When the reaction Mo(OH)* → MoO* + H* on Mo(321) is calculated with harmonic transition-state theory on rev-vdW-DF2 (remark: this method missed its lab check on barriers), the base-10 logarithm of the forward reaction rate constant in s⁻¹ at 200 °C is 5.5, the base-10 logarithm of the forward reaction rate constant in s⁻¹ at 300 °C is 6.9, the base-10 logarithm of the forward reaction rate constant in s⁻¹ at 400 °C is 7.8 and the log10(k_rev/s⁻¹) at 300 °C, per site at unit coverages is -4.1.
When the surface reaction CH₂CHCH₂_ads → CH₂CHCH_ads + H_ads on single-crystal Ir(211) is calculated with harmonic transition-state theory on optB88-vdW//rev-vdW-DF2 (remark: the same calculation in rev-vdW-DF2 missed its lab check on barriers), the base-10 logarithm of the forward reaction rate constant in s⁻¹ at 200 °C is 6.7, the base-10 logarithm of the forward reaction rate constant in s⁻¹ at 300 °C is 7.6, the base-10 logarithm of the forward reaction rate constant in s⁻¹ at 400 °C is 8.3 and the log10(k_rev/s⁻¹) at 300 °C, per site at unit coverages is 7.0.
We ran harmonic transition-state theory on optB88-vdW//rev-vdW-DF2 on the reaction Mo((CH3)3CN)2(N(CH3)2)2* + H* → Mo((CH3)3CN)2(N(CH3)2)* + HN(CH3)2* on Mo/N-terminated β-Mo2N(001) (remark: the same calculation in rev-vdW-DF2 missed its lab check on barriers; the program warned about an electronic state; the saddle is only one stage's, and another may be higher; DFT didn't follow the whole path) and found that its log10(kf/s⁻¹) at 200 °C, per site at unit coverages is -5.4, its log10(kf/s⁻¹) at 300 °C, per site at unit coverages is -2.1, its log10(kf/s⁻¹) at 400 °C, per site at unit coverages is 0.2 and its log10(k_rev/s⁻¹) at 300 °C, per site at unit coverages is -2.6.
When the reaction AlHCl* → AlCl* + H* on Rh(111) is calculated with harmonic transition-state theory on r²SCAN+rVV10//rev-vdW-DF2 (remark: the same calculation in rev-vdW-DF2 missed its lab check on barriers; a bond is so stretched that an adsorbate may be little more than its pieces; the slab's lower magnetic state isn't used), the base-10 logarithm of the forward reaction rate constant in s⁻¹ at 200 °C is 13.0, the base-10 logarithm of the forward reaction rate constant in s⁻¹ at 300 °C is 13.1 and the base-10 logarithm of the forward reaction rate constant in s⁻¹ at 400 °C is 13.1.
We ran harmonic transition-state theory on r²SCAN+rVV10//rev-vdW-DF2 on the reaction HCl* + O* → OH* + Cl* on Si-terminated C54-TiSi2(111) (remark: the same calculation in rev-vdW-DF2 missed its lab check on barriers; a lower minimum lies just before the saddle) and found that its log10(kf/s⁻¹) at 200 °C, per site at unit coverages is 12.3, its log10(kf/s⁻¹) at 300 °C, per site at unit coverages is 12.1 and its log10(kf/s⁻¹) at 400 °C, per site at unit coverages is 12.0.
When the surface reaction CCCH₂CH(O)O_ads → CCCHCH(O)O_ads + H_ads on single-crystal W(110) is calculated with harmonic transition-state theory on optB88-vdW//rev-vdW-DF2 (remark: the same calculation in rev-vdW-DF2 missed its lab check on barriers), the base-10 logarithm of the forward reaction rate constant in s⁻¹ at 200 °C is 2.6, the base-10 logarithm of the forward reaction rate constant in s⁻¹ at 300 °C is 4.4, the base-10 logarithm of the forward reaction rate constant in s⁻¹ at 400 °C is 5.7 and the log10(k_rev/s⁻¹) at 300 °C, per site at unit coverages is 5.4.
When the elementary step Al(N(CH₃)₂)F* → AlF* + N(CH₃)₂* over γ-TiAl(110) with Al termination is calculated with harmonic transition-state theory on rev-vdW-DF2 (remark: this method missed its lab check on barriers), the base-10 logarithm of the forward reaction rate constant in s⁻¹ at 200 °C is 4.1, the base-10 logarithm of the forward reaction rate constant in s⁻¹ at 300 °C is 5.7, the base-10 logarithm of the forward reaction rate constant in s⁻¹ at 400 °C is 6.9 and the log10(k_rev/s⁻¹) at 300 °C, per site at unit coverages is 8.9.
We ran harmonic transition-state theory on optB88-vdW//rev-vdW-DF2 on the dissociation step *Ru(PF₂)₂(PF₃)₂ → *Ru(PF₂)(PF₃)₂ + *PF₂ on the (0001) facet of Ru (remark: the same calculation in rev-vdW-DF2 missed its lab check on barriers) and found that its base-10 logarithm of the forward reaction rate constant in s⁻¹ at 200 °C is 10.0, its base-10 logarithm of the forward reaction rate constant in s⁻¹ at 300 °C is 10.5, its base-10 logarithm of the forward reaction rate constant in s⁻¹ at 400 °C is 10.8 and its log10(k_rev/s⁻¹) at 300 °C, per site at unit coverages is 10.9.
We ran harmonic transition-state theory on optB88-vdW//rev-vdW-DF2 on the reaction Ta(NH2)F5* → Ta(HF)(NH)F4* on N-terminated ε-TaN(10-11) (remark: the same calculation in rev-vdW-DF2 missed its lab check on barriers; a bond is so stretched that an adsorbate may be little more than its pieces; the barrier may be far too high, as the path may not begin at the reactant's lowest pose; only an estimate, as no saddle converged) and found that its base-10 logarithm of the forward reaction rate constant in s⁻¹ at 200 °C is 0.2, its base-10 logarithm of the forward reaction rate constant in s⁻¹ at 300 °C is 2.5, its base-10 logarithm of the forward reaction rate constant in s⁻¹ at 400 °C is 4.0 and its log10 kr (s⁻¹) for the reverse reaction at 300 °C is 6.3.
When surface decomposition of SiH₂Cl* to SiH₂* + Cl* on the Si termination of NbSi₂(101̄2) is calculated with harmonic transition-state theory on optB88-vdW//rev-vdW-DF2 (remark: the same calculation in rev-vdW-DF2 missed its lab check on barriers), the base-10 logarithm of the forward reaction rate constant in s⁻¹ at 200 °C is 11.0, the base-10 logarithm of the forward reaction rate constant in s⁻¹ at 300 °C is 11.3, the base-10 logarithm of the forward reaction rate constant in s⁻¹ at 400 °C is 11.5 and the log10(k_rev/s⁻¹) at 300 °C, per site at unit coverages is 6.6.
When surface decomposition of SiH₃CH₂CHCH₂* to SiH₂CH₂CHCH₂* + H* on the Si termination of CoSi₂(111) is calculated with harmonic transition-state theory on optB88-vdW//rev-vdW-DF2 (remark: the same calculation in rev-vdW-DF2 missed its lab check on barriers), the base-10 logarithm of the forward reaction rate constant in s⁻¹ at 200 °C is 6.7, the base-10 logarithm of the forward reaction rate constant in s⁻¹ at 300 °C is 7.6, the base-10 logarithm of the forward reaction rate constant in s⁻¹ at 400 °C is 8.2, the log10(k_rev/s⁻¹) at 300 °C, per site at unit coverages is 1.1 and the log10 of the reactive uptake coefficient per gas-surface collision at T = 300 °C is -5.5.
When surface decomposition of Al(CH₃)ClI* to Al(CH₃)Cl* + I* on the Al termination of Al₃Ti(110) is calculated with harmonic transition-state theory on optB88-vdW//rev-vdW-DF2 (remark: the same calculation in rev-vdW-DF2 missed its lab check on barriers), the base-10 logarithm of the forward reaction rate constant in s⁻¹ at 200 °C is 11.9, the base-10 logarithm of the forward reaction rate constant in s⁻¹ at 300 °C is 12.0, the base-10 logarithm of the forward reaction rate constant in s⁻¹ at 400 °C is 12.0, the log10(k_rev/s⁻¹) at 300 °C, per site at unit coverages is 12.2 and the log10 of the reactive uptake coefficient per gas-surface collision at T = 300 °C is 0.0.
We ran harmonic transition-state theory on optB88-vdW//rev-vdW-DF2 on the reaction HN(CH3)2* → N(CH3)2* + H* on Si-terminated ZrSi2(021) (axes c < a < b) (remark: the same calculation in rev-vdW-DF2 missed its lab check on barriers) and found that its base-10 logarithm of the forward reaction rate constant in s⁻¹ at 200 °C is 6.8, its base-10 logarithm of the forward reaction rate constant in s⁻¹ at 300 °C is 7.9, its base-10 logarithm of the forward reaction rate constant in s⁻¹ at 400 °C is 8.6, its log10(k_rev/s⁻¹) at 300 °C, per site at unit coverages is -0.9 and its log10 of the reactive uptake coefficient per gas-surface collision at T = 300 °C is -0.8.
We ran harmonic transition-state theory on rev-vdW-DF2 on the reaction OH* → H* + O* on Si-terminated tetragonal MoSi2(112) precovered with 12.1 O per nm² (lateral cell area: 1.24 nm²) (remark: this method missed its lab check on clean surfaces' barriers; the surface itself rearranges; the layer rearranges into a higher form than its reference, and a lower one may exist; the layer has a lower arrangement that the search missed; the barrier may be too high, as the path starts above the reactants' lowest state; may include a further rebuilding of the surface) and found that its base-10 logarithm of the forward reaction rate constant in s⁻¹ at 200 °C is -6.8, its base-10 logarithm of the forward reaction rate constant in s⁻¹ at 300 °C is -3.4, its base-10 logarithm of the forward reaction rate constant in s⁻¹ at 400 °C is -1.0 and its log10(k_rev/s⁻¹) at 300 °C, per site at unit coverages is 2.7.
We ran harmonic transition-state theory on optB88-vdW//rev-vdW-DF2 on the surface reaction CHNH₂(a) → CNH₂(a) + H(a) on the Si termination of TiSi(210) (unit cell axes b < c < a) (remark: the same calculation in rev-vdW-DF2 missed its lab check on barriers) and found that its base-10 logarithm of the forward reaction rate constant in s⁻¹ at 200 °C is 3.9, its base-10 logarithm of the forward reaction rate constant in s⁻¹ at 300 °C is 5.6, its base-10 logarithm of the forward reaction rate constant in s⁻¹ at 400 °C is 6.7 and its log10(k_rev/s⁻¹) at 300 °C, per site at unit coverages is 8.3.
We ran harmonic transition-state theory on r²SCAN+rVV10//rev-vdW-DF2 on the reaction Co(iPr-amd)* → Co* + iPr-amd* on Co/Si-terminated CoSi(100) (iPr-amd: N,N'-diisopropylacetamidinate) (remark: the same calculation in rev-vdW-DF2 missed its lab check on barriers; the energy of spin polarization is rev-vdW-DF2's; may be too high, as its change with spin is borrowed; DFT didn't follow the whole path; the slab's lower magnetic state isn't used) and found that its base-10 logarithm of the forward reaction rate constant in s⁻¹ at 200 °C is -4.0, its base-10 logarithm of the forward reaction rate constant in s⁻¹ at 300 °C is -1.0, its base-10 logarithm of the forward reaction rate constant in s⁻¹ at 400 °C is 1.2 and its log10(k_rev/s⁻¹) at 300 °C, per site at unit coverages is 3.4.
We ran harmonic transition-state theory on RPBE//rev-vdW-DF2 on CH₃CH₂CO* + O* -> CH₃CHCO* + OH* on Co (0001) and found that its log10(kf/s⁻¹) at 200 °C, per site at unit coverages is 0.3, its log10(kf/s⁻¹) at 300 °C, per site at unit coverages is 2.5, its log10(kf/s⁻¹) at 400 °C, per site at unit coverages is 4.1 and its log10(k_rev/s⁻¹) at 300 °C, per site at unit coverages is 6.6.
We ran harmonic transition-state theory on RPBE//rev-vdW-DF2 on splitting of CH₃CCH* into CH₃C* + CH* on the mixed aluminum/nickel-terminated NiAl(110) surface and found that its base-10 logarithm of the forward reaction rate constant in s⁻¹ at 200 °C is -3.5, its base-10 logarithm of the forward reaction rate constant in s⁻¹ at 300 °C is -0.6, its base-10 logarithm of the forward reaction rate constant in s⁻¹ at 400 °C is 1.4, its log10(k_rev/s⁻¹) at 300 °C, per site at unit coverages is 4.8 and its log10 of the reactive uptake coefficient per gas-surface collision at T = 300 °C is -8.5.
When the reaction Pt(CH3)2(cod)* → Pt(CH3)2* + cod* on Si-terminated PtSi(011) (axes b < a < c) (cod: 1,5-cyclooctadiene) is calculated with harmonic transition-state theory on RPBE//rev-vdW-DF2 (remark: it probably has a faster way to split; DFT didn't follow the whole path; the saddle is mainly another motion than the bond's breaking), the base-10 logarithm of the forward reaction rate constant in s⁻¹ at 200 °C is 7.3, the base-10 logarithm of the forward reaction rate constant in s⁻¹ at 300 °C is 8.5, the base-10 logarithm of the forward reaction rate constant in s⁻¹ at 400 °C is 9.4 and the log10 of the reactive uptake coefficient per gas-surface collision at T = 300 °C is -8.5.
We ran harmonic transition-state theory on r²SCAN+rVV10//rev-vdW-DF2 on the reaction RuHCl₃* + H* → RuCl₃* + H₂* on Al-terminated RuAl(100) (remark: the same calculation in rev-vdW-DF2 missed its lab check on barriers; a stray imaginary mode, so a lower structure may lie near; a lower minimum lies just before the saddle; no saddle was found on the path) and found that its log10(kf/s⁻¹) at 200 °C, per site at unit coverages is 3.5, its log10(kf/s⁻¹) at 300 °C, per site at unit coverages is 6.0 and its log10(kf/s⁻¹) at 400 °C, per site at unit coverages is 7.8.
When the elementary step SiCl₂CH₃* → SiClCH₃* + Cl* on the Ru/Si-terminated (110) surface of RuSi in the CsCl structure type is calculated with harmonic transition-state theory on RPBE//rev-vdW-DF2, the base-10 logarithm of the forward reaction rate constant in s⁻¹ at 200 °C is 4.6, the base-10 logarithm of the forward reaction rate constant in s⁻¹ at 300 °C is 6.0, the base-10 logarithm of the forward reaction rate constant in s⁻¹ at 400 °C is 7.0 and the log10(k_rev/s⁻¹) at 300 °C, per site at unit coverages is 9.6.
When the elementary step CCN* → C2* + N* at the Al/Rh-terminated (110) surface of RhAl is calculated with harmonic transition-state theory on r²SCAN+rVV10//rev-vdW-DF2 (remark: the same calculation in rev-vdW-DF2 missed its lab check on barriers), the base-10 logarithm of the forward reaction rate constant in s⁻¹ at 200 °C is -8.8, the base-10 logarithm of the forward reaction rate constant in s⁻¹ at 300 °C is -5.1, the base-10 logarithm of the forward reaction rate constant in s⁻¹ at 400 °C is -2.6 and the log10(k_rev/s⁻¹) at 300 °C, per site at unit coverages is -7.3.
We ran harmonic transition-state theory on r²SCAN+rVV10//rev-vdW-DF2 on the reaction CuCl* + Al* → AlCl* + Cu* on Al-terminated θ-CuAl2(001) precovered with 15.7 Al per nm² (1.46 nm² cell) (remark: the same calculation in rev-vdW-DF2 missed its lab check on clean surfaces' barriers; the surface itself rearranges; an adsorbed state may be short-lived; it may split as it lands; the barrier may be too low, as DFT didn't follow the whole path; only an estimate, as no saddle converged) and found that its log10(kf/s⁻¹) at 200 °C, per site at unit coverages is 9.2, its log10(kf/s⁻¹) at 300 °C, per site at unit coverages is 9.8 and its log10(kf/s⁻¹) at 400 °C, per site at unit coverages is 10.2.
When SiBr* dissociation to Br* and Si* on the Si-terminated (112) surface of tetragonal WSi₂ is calculated with harmonic transition-state theory on optB88-vdW//rev-vdW-DF2 (remark: the same calculation in rev-vdW-DF2 missed its lab check on barriers), the base-10 logarithm of the forward reaction rate constant in s⁻¹ at 200 °C is 10.3, the base-10 logarithm of the forward reaction rate constant in s⁻¹ at 300 °C is 10.7, the base-10 logarithm of the forward reaction rate constant in s⁻¹ at 400 °C is 10.9 and the log10(k_rev/s⁻¹) at 300 °C, per site at unit coverages is 5.7.
When the elementary step CH₂CHCC* → CHCHCC* + H* at the Al/Co-terminated (110) surface of CoAl is calculated with harmonic transition-state theory on r²SCAN+rVV10//rev-vdW-DF2 (remark: the same calculation in rev-vdW-DF2 missed its lab check on barriers; the slab's lower magnetic state isn't used), the base-10 logarithm of the forward reaction rate constant in s⁻¹ at 200 °C is 12.1, the base-10 logarithm of the forward reaction rate constant in s⁻¹ at 300 °C is 12.3, the base-10 logarithm of the forward reaction rate constant in s⁻¹ at 400 °C is 12.5 and the log10(k_rev/s⁻¹) at 300 °C, per site at unit coverages is 7.4.
We ran harmonic transition-state theory on r²SCAN+rVV10//rev-vdW-DF2 on the reaction NiCp(NO)* → Ni(NO)* + (Cp)* on Si-terminated NiSi2(111) (remark: the same calculation in rev-vdW-DF2 missed its lab check on barriers) and found that its base-10 logarithm of the forward reaction rate constant in s⁻¹ at 200 °C is 9.4, its base-10 logarithm of the forward reaction rate constant in s⁻¹ at 300 °C is 10.1, its base-10 logarithm of the forward reaction rate constant in s⁻¹ at 400 °C is 10.6, its log10(k_rev/s⁻¹) at 300 °C, per site at unit coverages is 9.4 and its log10 of the reactive uptake coefficient per gas-surface collision at T = 300 °C is 0.0.
When the dissociation of an adsorbed C6 chain into CCCCC* and C* on the Al-terminated Al₃Ta(110) surface (chain-C6: a chain of bare carbon atoms) is calculated with harmonic transition-state theory on optB88-vdW//rev-vdW-DF2 (remark: the same calculation in rev-vdW-DF2 missed its lab check on barriers), the base-10 logarithm of the forward reaction rate constant in s⁻¹ at 200 °C is -0.6, the base-10 logarithm of the forward reaction rate constant in s⁻¹ at 300 °C is 1.6, the base-10 logarithm of the forward reaction rate constant in s⁻¹ at 400 °C is 3.2 and the log10(k_rev/s⁻¹) at 300 °C, per site at unit coverages is 8.1.
We ran harmonic transition-state theory on r²SCAN+rVV10//rev-vdW-DF2 on the reaction SiH2* → SiH* + H* on Si-terminated HfSi(210) (axes b < c < a) (remark: the same calculation in rev-vdW-DF2 missed its lab check on barriers) and found that its base-10 logarithm of the forward reaction rate constant in s⁻¹ at 200 °C is 7.4, its base-10 logarithm of the forward reaction rate constant in s⁻¹ at 300 °C is 8.5, its base-10 logarithm of the forward reaction rate constant in s⁻¹ at 400 °C is 9.2 and its log10(k_rev/s⁻¹) at 300 °C, per site at unit coverages is 11.3.
When the reaction SiCl3OCH3* → CH3O* + SiCl3* on Si-terminated TaSi2(10-12) is calculated with harmonic transition-state theory on r²SCAN+rVV10//rev-vdW-DF2 (remark: the same calculation in rev-vdW-DF2 missed its lab check on barriers; DFT didn't follow the whole path), the base-10 logarithm of the forward reaction rate constant in s⁻¹ at 200 °C is 6.2, the base-10 logarithm of the forward reaction rate constant in s⁻¹ at 300 °C is 7.0, the base-10 logarithm of the forward reaction rate constant in s⁻¹ at 400 °C is 7.6, the log10(k_rev/s⁻¹) at 300 °C, per site at unit coverages is 0.5 and the log10 of the reactive uptake coefficient per gas-surface collision at T = 300 °C is -5.8.